compound; case; theory; remark; result
CH₃O* → HCHO* + H* on Al/Ni-terminated NiAl(110); -; harmonic transition-state theory on optB88-vdW//rev-vdW-DF2; the same calculation in rev-vdW-DF2 missed its lab check on barriers; "lg(k_fwd/s⁻¹) at 200 °C -0.5; lg(k_fwd/s⁻¹) at 300 °C 1.7; lg(k_fwd/s⁻¹) at 400 °C 3.3; 300 °C reverse rate constant per site at unit coverages, log10(k/s⁻¹) 7.3"
gaseous BiCl2⁻; anion of: bismuth dichloride; ωB97M-V//ωB97X-D3(BJ); -; multiplicity of the electronic ground state 3
the reaction Al(C2H5)* + H* → Al* + C2H6* on Al/Rh-terminated RhAl(110); -; r²SCAN+rVV10//rev-vdW-DF2; the same calculation in rev-vdW-DF2 missed its lab check; ΔE‡ from the separately adsorbed reactants 1.78 eV
pristine Ru(0001) compared to a-SiO₂ with a surface OH density of 4.1 per nm²; "initial uptake of (ethylcyclopentadienyl)(pyrrolyl)ruthenium after the inhibitor aniline (100 Pa; a layer with a one-molecule gap in each cell wherever it stays), precursor pressure of 10 Pa"; transition-state theory on optB88-vdW//r²SCAN+rVV10 (no better than guessing on published processes); "r2SCAN+rVV10 missed its lab check on sticking probabilities; first steps on ideal surfaces, not a film's selectivity; one patch of a glass that a learned potential made; the slab has a lower form; this approach missed its lab check on selectivity; uptake on Ru(0001) may be too high; uptake on SiO2 is rough"; "log10(R_Ru(0001)/R_SiO₂) for uptake at 150 °C 0.0; log10(R_Ru(0001)/R_SiO₂) for uptake at 350 °C 2.1"